DFT results

CoPt$_3$Ni$_3$ in R3m, no. 160, (11-20) face, slab thickness = 5.3 Å | r²SCAN | electron work function 4.85 eV
pyrite PdN$_2$ in Pa-3, no. 205, (001) face, slab thickness = 12.1 Å | GGA-PBEsol | electron work function 4.33 eV
Mg$_6$In$_2$Ga in P-62m, no. 189, (10-10) face, slab thickness = 13.9 Å | HSEsol+SOC | electron work function 3.98 eV
ScNi2Ga in Fm-3m, (110) surface, 6.3 Å film | r2SCAN+rVV10 | electron work function 4.12 eV
CaSb in P6$_3$/mmc, no. 194, (10-10) face, slab thickness = 12.3 Å | PBEsol+D3(BJ) (remark: doubtful: the cells may differ in a second way, such as a distortion that only some of them made, so their differences needn't come from the stated change) | electron work function 3.11 eV
VAu in P2$_1$/m, no. 11, (010) face, slab thickness = 6.9 Å | r2SCAN+SOC | electron work function 4.21 eV
IrRh2Zn in I-4m2, (100) surface, 3.8 Å film | rev-vdW-DF2 | electron work function 5.12 eV
Ag$_2$Cu$_2$TeO$_6$, (010)-oriented slab, thickness ≈ 9 Å, indices referred to the ordered cell, Co substituted for the outermost Cu | BEEF-vdW (remark: doubtful: the run may have ended in a false, metastable or unconverged electronic or spin state) | electron work function 5.08 eV
Zr2InAl in Pmmm, (110) surface, 10.0 Å film | HSE | electron work function 4.16 eV
Cu$_3$In$_2$ in P-3m1, no. 164, (0001) face, slab thickness = 5.4 Å | DFT-LDA | electron work function 4.39 eV
HfRuSi in Pnma, no. 62, (010) face, slab thickness = 4.0 Å | HSEsol | electron work function 4.45 eV
TaNb$_2$W$_3$ in P4/mmm, no. 123, (110) face, slab thickness = 9.1 Å | r2SCAN+SOC | electron work function 4.72 eV
MgTiN$_2$ in R-3m, no. 166, (11-20) face, slab thickness = 4.5 Å | GGA-PBEsol | electron work function 3.92 eV
In$_3$Se$_4$ in C2/m, no. 12, (110) face, slab thickness = 11.4 Å | HSE03 | electron work function 4.53 eV
RuPtNi3Al5 in P4mm, (110) surface, 6.3 Å film | vdW-DF2 | electron work function 4.95 eV
BaCaZn, (100) film, about 14 Å thick (on the ordered crystal's own axes), with Mg for the outermost Ca | HISS+SOC | electron work function 2.71 eV
Sc6Ir5Pt in Cmmm, (010) surface, 13.3 Å film | HSE | electron work function 3.99 eV
Ba$_5$Mg in C2/m, no. 12, (110) face, slab thickness = 8.3 Å | GGA-PBEsol | electron work function 2.37 eV
MgLaPd$_2$ in R-3m, no. 166, (11-20) face, slab thickness = 9.0 Å | r2SCAN+rVV10 | electron work function 3.62 eV
Ni$_4$Zn$_3$Ge in I4/mmm, no. 139, (100) face, slab thickness = 5.7 Å | GGA-PBEsol | electron work function 4.73 eV
HfIr$_2$In in I4/mmm, no. 139, (100) face, slab thickness = 6.4 Å | MS-PBEl | electron work function 4.24 eV
MgHf$_2$Zr in P4mm, no. 99, (110) face, slab thickness = 8.8 Å | GGA-PBEsol | electron work function 3.80 eV
NbPtGe in Pnma, no. 62, (001) face, slab thickness = 7.5 Å | TM | electron work function 4.44 eV
RuAl$_2$ in Fddd, no. 70, (100) face, slab thickness = 8.2 Å | r²SCAN | electron work function 4.66 eV
Sc$_2$SbTe in P4/mmm, no. 123, (110) face, slab thickness = 5.8 Å | r²SCAN (remark: doubtful) | electron work function 3.76 eV
Hf$_5$In in P-62m, no. 189, (10-10) face, slab thickness = 14.1 Å | HSE | electron work function 3.08 eV
Ti$_2$MoAu in Fm-3m, no. 225, (110) face, slab thickness = 4.5 Å | TM | electron work function 4.44 eV
La$_2$RuFeSi$_4$ in Amm2, no. 38, (010) face, slab thickness = 8.4 Å | r²SCAN (remark: doubtful) | electron work function 3.73 eV
Mn$_2$Ga$_3$ in P4/m, no. 83, (110) face, slab thickness = 8.5 Å | GGA-PBEsol | electron work function 4.26 eV
Sr$_2$Cu in I4/mmm, no. 139, (100) face, slab thickness = 9.5 Å | DFT-LDA | electron work function 3.12 eV
rhombohedral CaC$_6$, (10-10) face, slab thickness = 5.0 Å | HSE | electron work function 3.48 eV
Pt$_5$Ag in Cmmm, no. 65, (010) face, slab thickness = 11.8 Å | vdW-DF-C09 | electron work function 5.84 eV